formula  system  theory  remark  result
rock-salt magnesia  sodium-for-magnesium substitution, net spin 1 μB at charge 0 and 0 μB at charge -1  HISS  from an extrapolated curve; such barriers missed their lab check, and real ones can be far lower  ΔEb for hole capture, q = -1 (classical, from potential energy curves along the configuration coordinate) 0.06 eV; Marcus barrier for hole capture in charge state -1 0.07 eV
In-Zn-O in the amorphous phase (In:Zn at. ratio 1:5)  O atom (neighbours Zn at 1.91 Å (which has 3 O), Zn at 2.07 Å (4 O), Zn at 2.14 Å (4 O), In at 2.14 Å (5 O); 2.35 Å from the defect) at an O vacancy (charge +2; the missing O was bonded to 1 In and 3 Zn; nearest metals Zn at 1.7 Å, Zn at 1.9 Å, Zn at 2.5 Å, In at 2.7 Å and Zn at 3.3 Å)  r2SCAN ΔSCF  not checked against measurements; a learned potential made the glass; includes a lasting rearrangement of the glass; without the cell's charged background, about 0.2 eV higher per unit of positive charge  O 1s chemical shift in binding energy, referenced to the average of all O sites in the defect-free film 0.76 eV
clean (001)-oriented monoclinic HfO2 surface  surface Hf atom (bonded to 6 O, and to F of the adsorbate; 1.2 Å below the adsorbate-free surface's top heavy atom) beside reacted NF3 (split into N (on O) and 3 × F (on Hf)), coverage 0.95 per nm²  r2SCAN ΔSCF on r2SCAN+rVV10 geometries  its lab check passed, but had no case like this; the surface is metastable, as it has a lower form; its calibration, in a metal, may not carry over; other products may be lower; less sure for a transition metal in a compound  Hf 4f7/2 BE (vs. E_vac of the adsorbate-free surface, one-point calibration to experiment) 22.22 eV
Al(C2H5)2Cl* fragmentation step giving Al(C2H5)Cl* + C2H5* on a RuAl(110) slab with an Al/Ru mixed termination  -  harmonic transition-state theory on optB88-vdW//rev-vdW-DF2  the same calculation in rev-vdW-DF2 missed its lab check on barriers  log10(kf/s⁻¹) at 200 °C 11.2; log10(kf/s⁻¹) at 300 °C 11.6; log10(kf/s⁻¹) at 400 °C 11.8; log10 of the backward rate constant in site⁻¹ s⁻¹ at 300 °C and unit coverages 10.6; log10 of the reaction probability per gas-surface collision at 300 °C 0.0